## Si$_{5}$C$_{4}$Ge in Cm, no. 8, neutral C vacancy (VC) (site 2 of 2), supercell size: 30 atoms, reference: pure elements
PBE+D3(BJ) results
remark: doubtful: it includes the strain energy of another functional's geometry
defect formation energy: 3.41 eV

## Sr$_{2}$NbTiO$_{6}$ in P4/mmm, no. 123, neutral O vacancy (VO) (next to 1 Nb and 1 Ti), supercell size: 30 atoms, reference: pure elements
LAK results
remark: doubtful: it includes the strain energy of another functional's geometry
defect formation energy: 6.40 eV